First-principles data

crystal	system	method	remark	result
oxygen vacancy near the a-La₂O₃/a-HfO₂ interface	5.4 Å from interface 1 in a-HfO₂, coordinated by 3 Hf	HISS	one site in one model; the carrier is trapped on other atoms nearby; the same calculation in HSE06 missed its lab check	disproportionation energy U_eff for 2 D^q → D^(q+1) + D^(q−1), q = -1 -0.86 eV
dissociation of adsorbed CH₂N into HCN* and H* on the Ru/Si-terminated (110) surface of CsCl-type RuSi at an extra Si precoverage of 14.4 nm⁻²	surface cell area 0.97 nm²	harmonic transition-state theory on r2SCAN+rVV10//rev-vdW-DF2	the same calculation in rev-vdW-DF2 missed its lab check on clean surfaces' barriers	log10 of the forward rate constant in s⁻¹ at 200 °C -7.9; log10 of the forward rate constant in s⁻¹ at 300 °C -4.2; log10 of the forward rate constant in s⁻¹ at 400 °C -1.5
bare Co(0001) slab	C atom (in C5MoO5; bonded to O and Mo, and to 2 Co of the surface) of the adsorbed product of the step Mo(CO)6 → Mo(CO)5* + CO*, adsorption density 1.19 nm⁻²	r2SCAN on r2SCAN+rVV10 geometries	the product may have lower forms	ground-state q_Bader(C) 0.52 e; Q_Bader of C (final state, incl. core-hole charge) -0.18 e; change in adsorbate Bader electron population from the ground state to the core-hole state (overestimates electron transfer) 1.07
the reaction SiH3N(CH3)2* → SiH2N(CH3)2* + H* on Si-terminated CoSi2(111) precovered with 3.6 CO per nm²	1.12 nm² cell	RPBE//rev-vdW-DF2	any barrier to entering the layer is left out	apparent activation energy relative to the gas-phase reactant 0.96 eV